Compound	Symmetry	System	Theory	Result
Zr6AuSn2	No. 157	V_Zr^0 (13-fold site), 27-site supercell	HSE06	density of states within about 0.4 eV of the Fermi energy 0.765 states/eV per atom
Mn3GeC	No. 140	N_C, substitution level 1/8	r2SCAN	density of states within about 0.4 eV of the Fermi energy 0.478 states/eV per atom; spin polarisation of the electronic states near the Fermi level -4.30 %; total magnetic moment per cell 60.83 Bohr magnetons; max. atomic spin moment m_s 3.259 Bohr magnetons
BaMo3Se3(0001)	No. 176	11.2 Å thick film	PET-OMAD-S (machine-learned potential)	γ_surf 0.92 J/m^2
In3SbS6	No. 11	-	PBEsol	heat of formation -0.51 eV per atom